PBE+D4 run on In3P2Sb in Imm2, No. 44, (010) surface plane, d_slab = 13.1 Å finished: electron affinity = 4.15 eV
PBE+D3(BJ) run on ordered W0.5Mo0.5Se2 in C2/m, No. 12, freestanding sheet, 2-layer finished: electron affinity = 3.84 eV
r2SCAN run on SrHfO3 in Pnma, (100) surface, 8.7 Å film finished: electron affinity = 1.94 eV
revPBE run on 4H-Ge in P63/mmc, (0001) surface, 20.0 Å film, hydrogen-capped finished: electron affinity = 4.16 eV
PBE run on BN in P-6m2, No. 187, freestanding sheet, 2-layer (remark: doubtful) finished: electron affinity = 1.37 eV [experiment: BN (cubic, F-43m): electron affinity -0.3 eV]
LDA run on tetragonal PbO, freestanding sheet, layer number N = 1 finished: electron affinity = 2.40 eV
r2SCAN run on hexagonal Li3Sb in P63/mmc, (0001) surface, 16.7 Å film finished: electron affinity = 2.17 eV [experiment: Li3Sb (hexagonal, P63/mmc): electron affinity 2.9 eV (n-type photocathode)]
PBE+D3(BJ) run on BiSbSeTe2 in R3m, No. 160, freestanding sheet, 3-layer (remark: doubtful) finished: electron affinity = 4.62 eV
HSE06@PBE run on GeSi5 in Imm2, (010) surface, 5.8 Å film, hydrogen-capped finished: electron affinity = 2.96 eV
LAK run on Ag2LiCl2Br in P3m1, No. 156, (11-20) surface plane, d_slab = 7.7 Å finished: electron affinity = 3.70 eV
r2SCAN run on MgSnGe2O4, freestanding sheet (remark: doubtful) finished: electron affinity = 2.61 eV
PBEsol run on Li2PdO2 in Immm, No. 71, (010) surface plane, d_slab = 5.7 Å finished: electron affinity = 3.29 eV